With PET-OMat-S (machine-learned potential), we obtain for hexagonal Mo$_2$Ru$_3$Ni$_3$ (P$\bar{6}$m2) an elastic tensor component C$_{44}$ of 104.7 GPa, an isotropic Poisson ratio (VRH) of 0.313, a longitudinal wave speed c$_L$ in a polycrystal of 6.118 km/s, a transverse sound velocity v$_t$ of the polycrystalline aggregate of 3.192 km/s and a θ$_D$ from the mean sound velocity of 450.3 K.

With PET-MAD-S 1.6 (machine-learned potential), we obtain for BaYBi (I4/mmm) an elastic tensor component C$_{44}$ of 13.68 GPa, an isotropic Poisson ratio (VRH) of 0.286, a longitudinal wave speed c$_L$ in a polycrystal of 2.970 km/s, a transverse sound velocity v$_t$ of the polycrystalline aggregate of 1.625 km/s and a θ$_D$ from the mean sound velocity of 161.7 K.

With r2SCAN+D3(BJ), we obtain for rhombohedral C$_5$As$_4$ (R3c) (remark: doubtful: the cell is unstable against strain in DFT) an elastic tensor component C$_{44}$ of 4.79 GPa and an isotropic Poisson ratio (VRH) of 0.270.

With PET-OMat-S (machine-learned potential), we obtain for trigonal FeCo$_2$Pd (P3m1) an elastic tensor component C$_{44}$ of 27.24 GPa, an isotropic Poisson ratio (VRH) of 0.358, a longitudinal wave speed c$_L$ in a polycrystal of 4.652 km/s, a transverse sound velocity v$_t$ of the polycrystalline aggregate of 2.187 km/s and a θ$_D$ from the mean sound velocity of 316.9 K.

Calculations on rhombohedral ordered MgSe$_{0.125}$Te$_{0.875}$ (R3m) with MACE-MPA-0 (machine-learned potential) yield an elastic tensor component C$_{44}$ of 10.33 GPa, an isotropic Poisson ratio (VRH) of 0.353, a longitudinal wave speed c$_L$ in a polycrystal of 3.872 km/s, a transverse sound velocity v$_t$ of the polycrystalline aggregate of 1.847 km/s and a θ$_D$ from the mean sound velocity of 192.3 K.

With PET-MAD-S 1.6 (machine-learned potential), we obtain for CsTcF6 (R-3m) an elastic tensor component C$_{44}$ of 7.61 GPa, an isotropic Poisson ratio (VRH) of 0.355, a longitudinal wave speed c$_L$ in a polycrystal of 2.270 km/s, a transverse sound velocity v$_t$ of the polycrystalline aggregate of 1.075 km/s and a θ$_D$ from the mean sound velocity of 137.4 K.

Calculations on KLuTe4 (P4/nbm) with PET-OMat-S (machine-learned potential) yield an elastic tensor component C$_{44}$ of 9.00 GPa, an isotropic Poisson ratio (VRH) of 0.260, a longitudinal wave speed c$_L$ in a polycrystal of 2.819 km/s, a transverse sound velocity v$_t$ of the polycrystalline aggregate of 1.606 km/s and a θ$_D$ from the mean sound velocity of 163.7 K.

Calculations on rhombohedral La$_2$CoCrO$_6$ (R$\bar{3}$) with GGA-PBEsol yield an elastic tensor component C$_{44}$ of 96.48 GPa, a largest local magnetic moment (spin contribution) of 2.108 Bohr magnetons, an isotropic Poisson ratio (VRH) of 0.313, a longitudinal wave speed c$_L$ in a polycrystal of 6.576 km/s, a transverse sound velocity v$_t$ of the polycrystalline aggregate of 3.428 km/s and a θ$_D$ from the mean sound velocity of 512.3 K.

Calculations on tetragonal LiNaAl$_2$Se$_4$ (I$\bar{4}$2m) with PET-MAD-S 1.6 (machine-learned potential) yield an elastic tensor component C$_{44}$ of 9.81 GPa and an isotropic Poisson ratio (VRH) of 0.339.

With MACE-MPA-0 (machine-learned potential), we obtain for Sr3Y4O9 (R3) an elastic tensor component C$_{44}$ of 34.58 GPa, an isotropic Poisson ratio (VRH) of 0.308, a longitudinal wave speed c$_L$ in a polycrystal of 5.963 km/s, a transverse sound velocity v$_t$ of the polycrystalline aggregate of 3.141 km/s and a θ$_D$ from the mean sound velocity of 410.2 K.

Calculations on rhombohedral Li$_2$SiSO$_6$ (R3) with PET-OMat-S (machine-learned potential) yield an elastic tensor component C$_{44}$ of 20.76 GPa and an isotropic Poisson ratio (VRH) of 0.257.

Calculations on trigonal RbTlZn$_2$Sb$_2$ (P$\bar{3}$m1) with PET-OMat-S (machine-learned potential) yield an elastic tensor component C$_{44}$ of 11.08 GPa, an isotropic Poisson ratio (VRH) of 0.222, a longitudinal wave speed c$_L$ in a polycrystal of 2.800 km/s, a transverse sound velocity v$_t$ of the polycrystalline aggregate of 1.673 km/s and a θ$_D$ from the mean sound velocity of 172.2 K.

With SevenNet-0 (machine-learned potential), we obtain for tetragonal Sr$_5$Bi$_2$OS (P4/mmm) an elastic tensor component C$_{44}$ of 3.30 GPa, an isotropic Poisson ratio (VRH) of 0.377, a longitudinal wave speed c$_L$ in a polycrystal of 3.242 km/s, a transverse sound velocity v$_t$ of the polycrystalline aggregate of 1.442 km/s and a θ$_D$ from the mean sound velocity of 152.5 K.

Calculations on tetragonal Nb$_5$MnPt$_4$ (P4/mmm) with PET-OMat-S (machine-learned potential) yield an elastic tensor component C$_{44}$ of 24.83 GPa, an isotropic Poisson ratio (VRH) of 0.391, a longitudinal wave speed c$_L$ in a polycrystal of 4.581 km/s, a transverse sound velocity v$_t$ of the polycrystalline aggregate of 1.940 km/s and a θ$_D$ from the mean sound velocity of 258.2 K.

With SevenNet-l3i5+D3(BJ) (machine-learned potential), we obtain for rhombohedral NaScSn$_2$O$_6$ (R3) an elastic tensor component C$_{44}$ of 68.75 GPa, an isotropic Poisson ratio (VRH) of 0.295, a longitudinal wave speed c$_L$ in a polycrystal of 6.515 km/s, a transverse sound velocity v$_t$ of the polycrystalline aggregate of 3.512 km/s and a θ$_D$ from the mean sound velocity of 506.4 K.

With SevenNet-l3i5 (machine-learned potential), we obtain for Fe3CoPd4 (P4/mmm) an elastic tensor component C$_{44}$ of 94.05 GPa, an isotropic Poisson ratio (VRH) of 0.324, a longitudinal wave speed c$_L$ in a polycrystal of 5.516 km/s, a transverse sound velocity v$_t$ of the polycrystalline aggregate of 2.817 km/s and a θ$_D$ from the mean sound velocity of 390.5 K.